DFT results

At the MACE-MPA-0 (machine-learned potential) level, the (010) facet of Ga2GeO7Si (Cm) (film 4.1 angstroms in thickness) shows a surface energy of 1.7 J/m2.
At the MACE-MPA-0 (machine-learned potential) level, C5HfNbTa2Zr (Imm2) shows an energy of formation of -0.8 eV/atom.
At the PBE+D3(BJ) level, a neutral Te vacancy in Ga4TeSe2S (P3m1) (32-atom cell, from the pure elements) (remark: doubtful) shows a defect formation energy of 1.7 eV.
At the WC level, N4Nb3Ti (P-6m2) shows a density of states within about 0.4 eV of the Fermi level of 0.365 states/eV per atom.
According to TPSS, the (100) facet of GeSi (Pmma) (d_slab = 15.8 Å, hydrogen termination) has an electron affinity of 3.7 eV.
At the DFT (PBEsol) level, an ultrathin sheet of In2STe (remark: doubtful) shows an electron affinity of 4.0 eV.
According to MACE-MPA-0 (machine-learned potential), Ba2OI2 (Ibam) has an energy of formation of -2.3 eV/atom.
According to LAK, the (110) surface of zinc-blende CdSe (F-43m) (13.2 Å film) has an electron affinity of 4.4 eV. In the lab, CdSe (wurtzite, P63mc) shows an electron affinity of 4.95 eV (300 K).